DFT results

compound; space group; method; formation enthalpy [eV per atom]
Hf-Ti-Zn compound HfTi2Zn3; P4/mmm; DFT-PBEsol; -0.21